{"formula": "GeF2", "sg": "P212121", "xc": "r²SCAN", "magnetic moment [μB per atom]": 0.00}
{"formula": "Fe4HoGe2", "sg": "Pnnm", "xc": "PBE", "remark": "4f moments left out", "magnetic moment [μB per atom]": 0.00}
{"formula": "Cd3TlCsTe4", "sg": "Ima2", "xc": "r2SCAN+rVV10", "magnetic moment [μB per atom]": 0.00}
{"formula": "gamma-AlTi", "xc": "r²SCAN", "remark": "the magnetic order is undecided", "magnetic moment [μB per atom]": 0.00}
{"formula": "Al4MnRe", "sg": "P4/mmm", "xc": "r²SCAN", "magnetic moment [μB per atom]": 0.52}
{"formula": "GdScN2", "sg": "R-3m", "xc": "PBE", "magnetic moment [μB per atom]": 1.75}
{"formula": "Chevrel-phase Mo3CuS4", "sg": "P-1", "xc": "r2SCAN+rVV10", "magnetic moment [μB per atom]": 0.00}
{"formula": "La3O3TeI", "sg": "P4/nmm", "xc": "r2SCAN+rVV10", "magnetic moment [μB per atom]": 0.00}